First-principles data

r²SCAN predicts that monoclinic Hf2Sb2SeTe (P21/m) (pressurized to 3 GPa) has a density of 9.037 g/cm³, a mean distance to the nearest neighbour of 2.808 Å and a mean distance from the Hf site to its 9 nearest neighbours of 3.015 Å.
PBE gives Mg4TeSe3 (R3m) (-3% biaxial strain in the (0001) plane, other dimensions held) a mean electron effective mass of 0.19 m_e.